Simulation summary

Formula	System	Method	Remark	Energy relative to the wurtzite phase [meV per formula unit]
Li/In co-substituted ZnO in the layered hexagonal phase, kept flat, with cation-site fractions of 25% and 25%, respectively	zero stress, one Zn24Li12In12O48 special quasirandom structure (SQS)	r²SCAN+rVV10	not checked against measurements	37.1
ZB ZnO containing tin dopants on 4.17% of cation sites and compensating cation vacancies at a site fraction of 4.17%	zero stress, one Zn44Sn2O48 special quasirandom structure (SQS)	r²SCAN+rVV10	not checked against measurements	26.7